DFT results

r²SCAN+U run on K2MgNiF6 (P4/mmm) finished: electron density of states mass = 6.1 m_e, effective density of conduction states at 300 K = 3.8e+20 per cm³, distance to the next conduction band of its spin = 0.16 eV, hole mass = 17 m_e, hole density of states mass = 20 m_e, effective density of valence states at 300 K = 2.2e+21 per cm³
r²SCAN+U+rVV10 run on monoclinic FeTlLiCl5 (No. 15) finished: electron density of states mass = 30 m_e, effective density of conduction states at 300 K = 4.2e+21 per cm³, distance to the next conduction band of its spin = 0.00 eV, hole mass = 5.3 m_e, hole density of states mass = 4.3 m_e, effective density of valence states at 300 K = 2.2e+20 per cm³
r²SCAN run on Cu2NiPS4 (I-4) finished: electron density of states mass = 6.2 m_e, effective density of conduction states at 300 K = 3.9e+20 per cm³, distance to the next conduction band of its spin = 0.64 eV, hole mass = 0.75 m_e, hole density of states mass = 0.73 m_e, effective density of valence states at 300 K = 1.6e+19 per cm³
r²SCAN+rVV10 run on orthorhombic VLi2RbS4 (No. 40) finished: electron density of states mass = 4.1 m_e, effective density of conduction states at 300 K = 2.1e+20 per cm³, distance to the next conduction band = 0.00 eV, hole mass = 1.5 m_e, hole density of states mass = 1.4 m_e, effective density of valence states at 300 K = 4.3e+19 per cm³
r²SCAN+rVV10 run on monoclinic K2Sb4S7 (No. 15) finished: electron density of states mass = 2.0 m_e, effective density of conduction states at 300 K = 6.8e+19 per cm³, distance to the next conduction band = 0.00 eV, hole mass = 2.2 m_e, hole density of states mass = 3.4 m_e, effective density of valence states at 300 K = 1.6e+20 per cm³
r²SCAN run on rhombohedral CrSc3S6 (No. 148) finished: electron density of states mass = 1.8 m_e, effective density of conduction states at 300 K = 6.1e+19 per cm³, distance to the next conduction band of its spin = 0.19 eV, distance to the conduction bottom of the other spin = 0.39 eV, hole mass = 0.84 m_e, hole density of states mass = 0.65 m_e
r²SCAN+rVV10 run on monoclinic NpSrTl2S4 (No. 10) finished: electron density of states mass = 3.3 m_e, effective density of conduction states at 300 K = 1.5e+20 per cm³, distance to the next conduction band of its spin = 0.00 eV, hole mass = 0.58 m_e, hole density of states mass = 0.61 m_e, effective density of valence states at 300 K = 1.2e+19 per cm³
r²SCAN+U run on Rb2KMnF6 (I4/m) finished: electron density of states mass = 10 m_e, effective density of conduction states at 300 K = 8.1e+20 per cm³, distance to the next conduction band of its spin = 3.16 eV, distance to the conduction bottom of the other spin = 2.01 eV, hole mass = 6.4 m_e, hole density of states mass = 12 m_e
r²SCAN+rVV10 run on cubic LuLiFr2I6 (No. 225) finished: electron density of states mass = 3.3 m_e, effective density of conduction states at 300 K = 1.5e+20 per cm³, distance to the next conduction band = 0.00 eV, hole mass = 1.2 m_e, hole density of states mass = 4.8 m_e, effective density of valence states at 300 K = 2.7e+20 per cm³
r²SCAN run on monoclinic Pt3TaMg2Sb3 (No. 9) finished: electron density of states mass = 0.22 m_e, effective density of conduction states at 300 K = 2.5e+18 per cm³, distance to the next conduction band = 0.93 eV, hole mass = 0.44 m_e, hole density of states mass = 0.55 m_e, effective density of valence states at 300 K = 1e+19 per cm³
r²SCAN+rVV10 run on monoclinic InScMnTe3 (No. 11) finished: electron density of states mass = 1.4 m_e, effective density of conduction states at 300 K = 4.1e+19 per cm³, distance to the next conduction band of its spin = 0.00 eV, hole mass = 0.36 m_e, hole density of states mass = 0.67 m_e, effective density of valence states at 300 K = 1.4e+19 per cm³
r²SCAN+rVV10 run on monoclinic C16H10ClN3O2Zn (No. 11) finished: electron density of states mass = 2.6 m_e, effective density of conduction states at 300 K = 1e+20 per cm³, distance to the next conduction band = 0.04 eV, hole mass = 2.1 m_e, hole density of states mass = 3.0 m_e, effective density of valence states at 300 K = 1.3e+20 per cm³
r²SCAN+rVV10 run on trigonal InPbCsCl6 (No. 149) finished: electron density of states mass = 1.2 m_e, effective density of conduction states at 300 K = 3.2e+19 per cm³, distance to the next conduction band = 0.81 eV, hole mass = 26 m_e, hole density of states mass = 17 m_e, effective density of valence states at 300 K = 1.7e+21 per cm³
r²SCAN run on BaPuO3 (Pnma) finished: electron density of states mass = 4.0 m_e, effective density of conduction states at 300 K = 2e+20 per cm³, distance to the next conduction band of its spin = 0.00 eV, distance to the conduction bottom of the other spin = 1.12 eV, hole mass = 2.4 m_e, hole density of states mass = 1.3 m_e
r²SCAN run on BaTi5O11 (P21/c) finished: electron density of states mass = 3.0 m_e, effective density of conduction states at 300 K = 1.3e+20 per cm³, distance to the next conduction band = 0.00 eV, hole mass = 3.3 m_e, hole density of states mass = 3.4 m_e, effective density of valence states at 300 K = 1.6e+20 per cm³
r²SCAN run on rhombohedral EuScB2O6 (No. 148) finished: electron density of states mass = 6.1 m_e, effective density of conduction states at 300 K = 3.8e+20 per cm³, distance to the next conduction band of its spin = 4.37 eV, distance to the conduction bottom of the other spin = 3.89 eV, hole mass = 2.5 m_e, hole density of states mass = 1.9 m_e
r²SCAN+rVV10 run on triclinic C12H8F2N2O2 (No. 2) finished: electron density of states mass = 9.8 m_e, effective density of conduction states at 300 K = 7.7e+20 per cm³, distance to the next conduction band = 0.06 eV, hole mass = 3.2 m_e, hole density of states mass = 5.3 m_e, effective density of valence states at 300 K = 3.1e+20 per cm³
r²SCAN run on cubic Au3Tm3Sb4 (No. 220) finished: electron density of states mass = 0.48 m_e, effective density of conduction states at 300 K = 8.4e+18 per cm³, distance to the next conduction band = 0.00 eV, hole mass = 0.86 m_e, hole density of states mass = 4.1 m_e, effective density of valence states at 300 K = 2.1e+20 per cm³
r²SCAN+U run on tetragonal FeAsO4 (iron(III) arsenate) (No. 82) finished: electron density of states mass = 6.1 m_e, effective density of conduction states at 300 K = 3.8e+20 per cm³, distance to the next conduction band of its spin = 0.11 eV, hole mass = 23 m_e, hole density of states mass = 16 m_e, effective density of valence states at 300 K = 1.5e+21 per cm³
r²SCAN run on alpha-pentalithium aluminate finished: electron density of states mass = 0.60 m_e, effective density of conduction states at 300 K = 1.2e+19 per cm³, distance to the next conduction band = 0.90 eV, hole mass = 14 m_e, hole density of states mass = 14 m_e, effective density of valence states at 300 K = 1.3e+21 per cm³
r²SCAN+rVV10 run on triclinic C14H18O3 (No. 1) finished: electron density of states mass = 7.5 m_e, effective density of conduction states at 300 K = 5.2e+20 per cm³, distance to the next conduction band = 0.10 eV, hole mass = 42 m_e, hole density of states mass = 16 m_e, effective density of valence states at 300 K = 1.5e+21 per cm³
r²SCAN+rVV10 run on orthorhombic PtBr2Cl2 (No. 65) finished: electron density of states mass = 1.4 m_e, effective density of conduction states at 300 K = 4.4e+19 per cm³, distance to the next conduction band = 0.81 eV, hole mass = 2.1 m_e, hole density of states mass = 4.3 m_e, effective density of valence states at 300 K = 2.2e+20 per cm³
r²SCAN run on hexagonal GaFeTb3S7 (No. 173) finished: electron density of states mass = 6.7 m_e, effective density of conduction states at 300 K = 4.3e+20 per cm³, distance to the next conduction band of its spin = 0.21 eV, hole mass = 4.1 m_e, hole density of states mass = 4.1 m_e, effective density of valence states at 300 K = 2e+20 per cm³
r²SCAN run on Eu2SiS4 (P21) finished: electron density of states mass = 0.50 m_e, effective density of conduction states at 300 K = 9e+18 per cm³, distance to the next conduction band of its spin = 0.68 eV, distance to the conduction bottom of the other spin = 0.48 eV, hole density of states mass = 26 m_e, effective density of valence states at 300 K = 3.3e+21 per cm³
r²SCAN+rVV10 run on monoclinic PuCuRb2Br6 (No. 12) finished: electron density of states mass = 14 m_e, effective density of conduction states at 300 K = 1.3e+21 per cm³, distance to the next conduction band of its spin = 0.00 eV, hole mass = 19 m_e, hole density of states mass = 9.9 m_e, effective density of valence states at 300 K = 7.8e+20 per cm³
r²SCAN run on TlBi2InO6 (R3) finished: electron density of states mass = 4.6 m_e, effective density of conduction states at 300 K = 2.5e+20 per cm³, distance to the next conduction band = 1.88 eV, hole mass = 4.1 m_e, hole density of states mass = 13 m_e, effective density of valence states at 300 K = 1.2e+21 per cm³
r²SCAN run on MnCr2GeSe6 (R3) finished: electron density of states mass = 2.7 m_e, effective density of conduction states at 300 K = 1.1e+20 per cm³, distance to the next conduction band of its spin = 0.07 eV, hole mass = 0.95 m_e, hole density of states mass = 1.3 m_e, effective density of valence states at 300 K = 3.7e+19 per cm³
r²SCAN run on orthorhombic Pu2LiKS4 (No. 63) finished: electron density of states mass = 1.6 m_e, effective density of conduction states at 300 K = 5.2e+19 per cm³, distance to the next conduction band of its spin = 0.00 eV, distance to the conduction bottom of the other spin = 0.92 eV, hole mass = 0.82 m_e, hole density of states mass = 0.48 m_e
r²SCAN run on monoclinic PuNaO2 (No. 15) finished: electron density of states mass = 4.8 m_e, effective density of conduction states at 300 K = 2.7e+20 per cm³, distance to the next conduction band of its spin = 0.00 eV, distance to the conduction bottom of the other spin = 0.44 eV, hole mass = 7.1 m_e, hole density of states mass = 5.4 m_e
r²SCAN+U run on rhombohedral VBe2TlF8 (No. 148) finished: electron density of states mass = 34 m_e, effective density of conduction states at 300 K = 4.9e+21 per cm³, distance to the next conduction band of its spin = 2.17 eV, distance to the conduction bottom of the other spin = 1.28 eV, hole mass = 41 m_e, hole density of states mass = 20 m_e
r²SCAN+rVV10 run on Y2Sc4Se9 (P-3c1) finished: electron density of states mass = 5.1 m_e, effective density of conduction states at 300 K = 2.9e+20 per cm³, distance to the next conduction band = 0.00 eV, hole mass = 0.54 m_e, hole density of states mass = 0.55 m_e, effective density of valence states at 300 K = 1e+19 per cm³
r²SCAN+U run on orthorhombic VTi3O8 (No. 21) finished: electron density of states mass = 3.9 m_e, effective density of conduction states at 300 K = 1.9e+20 per cm³, distance to the next conduction band of its spin = 0.04 eV, distance to the conduction bottom of the other spin = 0.09 eV, hole mass = 6.9 m_e, hole density of states mass = 6.2 m_e